Simulation summary

Within HSE06 hybrid DFT, orthorhombic Sr2Pb [Pnma] is found to have a theoretical direct gap Eg^dir of 0.26 eV and a bandgap calculated with spin–orbit coupling (SOC) of 0.10 eV.
Within r2SCAN+rVV10, the (0 0 1) surface of tetragonal YZnAsO [P4/nmm] is found to have a γ_surf of 1.05 J/m2.
The (01-11) surface of rhombohedral Y2AuZn16 [R3m] was studied in r2SCAN meta-GGA, where its γ_surf equals 1.24 J/m2.
Within r2SCAN meta-GGA, tetragonal Sc2MoO6 [P42/mnm] is found to have a formation enthalpy of -3.07 eV/atom.